Computed values

Within DFT (PBEsol), Co substituting for Si in HfWSi (space group Pnma) (1 in 8) is found to have a density of states within about 0.4 eV of the Fermi energy of 0.479 states/eV per atom.

A neutral N vacancy defect in tetragonal Y2PtN2 (space group I4/mmm) (calculated in a cell of 25 atoms) was studied in DFT (PBEsol), where its density of states within about 0.4 eV of the Fermi energy equals 0.180 states/eV per atom.

An Ir substitutional on Ga in hexagonal V2GaC (space group P63/mmc) (dopant: Ir, 25%) was studied in DFT (PBEsol), where its density of states within about 0.4 eV of the Fermi energy equals 0.541 states/eV per atom.

Y substituting for Gd in GdNi2 (space group Fd-3m) (1 in 8) was studied in DFT (PBEsol), where its density of states within about 0.4 eV of the Fermi energy equals 0.699 states/eV per atom, its spin polarisation near the Fermi level equals -3.04 %, its net spin magnetisation per cell equals 49.55 μB and its max. atomic spin moment ms equals 6.991 μB.

An Ag substitutional on Cu in tetragonal Pd4Cu (space group I4/mmm) (1 of 5 replaced) was studied in mBEEF, where its density of states within about 0.4 eV of the Fermi energy equals 1.352 states/eV per atom.

Within hybrid DFT (HSE06), a neutral O interstitial in trigonal BaYCu2Ge2 (space group P-3m1) (calculated in a cell of 24 atoms) is found to have a density of states within about 0.4 eV of the Fermi energy of 0.262 states/eV per atom.

A neutral Sr antisite on the Au site in hexagonal SrPd3Au2 (space group P6/mmm) (calculated in a cell of 36 atoms) was studied in r²SCAN+SOC, where its density of states within about 0.4 eV of the Fermi energy equals 0.450 states/eV per atom.

Within HSEsol, a neutral Nb vacancy (site 2 of 2) in Nb6O (space group C2/m) (28-atom cell) is found to have a density of states within about 0.4 eV of the Fermi energy of 0.553 states/eV per atom.

monoclinic Sc4Pt2CuZn (space group C2/m) was studied in rev-vdW-DF2, where its density of states within about 0.4 eV of the Fermi energy equals 0.673 states/eV per atom.

Zr substituting for Hf in HfVCo4 (space group F-43m) (1 in 4) was studied in hybrid DFT (HSE06), where its density of states within about 0.4 eV of the Fermi energy equals 0.421 states/eV per atom, its spin polarisation near the Fermi level equals -22.56 % and its max. atomic spin moment ms equals 1.697 μB.

Within r²SCAN+rVV10, rhombohedral Mo6BiSe8 (space group R-3) is found to have a density of states within about 0.4 eV of the Fermi energy of 0.365 states/eV per atom.

A neutral Mo vacancy defect (site 2 of 5) in orthorhombic WMo11 (space group Immm) (calculated in a cell of 24 atoms) was studied in DFT (PBEsol), where its density of states within about 0.4 eV of the Fermi energy equals 0.678 states/eV per atom.